First-principles data

GGA-PBE run on D022 MoAl3 finished: density of states within about 0.2 eV of the Fermi level = 0.785 states/eV per atom, mean Fermi velocity = 3.027 10⁵ m/s, elastic constant C11 = 159.3 GPa, elastic constant C12 = 178.8 GPa, elastic constant C13 = 79.68 GPa, elastic constant C33 = 255.8 GPa
PET-MAD-S 1.6 (machine-learned potential) run on Ta3SbO10 [No. 25] (remark: without LO-TO splitting) finished: top optical phonon = 981 cm⁻¹
GGA-PBEsol run on TiTaSiGe [Pmm2] finished: density of states within about 0.2 eV of the Fermi level = 0.494 states/eV per atom
GGA-PBE run on In4CdAs4S [No. 160] finished: volume = 29.0 Å³ per atom
r²SCAN run on SnGe2Si3N8 [Pm], +2.4% biaxial strain in the (010) plane (remark: without LO-TO splitting) finished: top optical phonon = 1016 cm⁻¹
GGA-PBEsol run on LiAgP2S6 [C2] (remark: doubtful) finished: hole mass (harmonic mean over directions) = 0.985 m_e
LDA+U run on MnSeO4 [No. 63], opposite spins on successive (001) layers finished: net moment = 0.00 μB per atom
PBE+U run on NiCrF5 [No. 15] finished: energy of formation = -2.67 eV per atom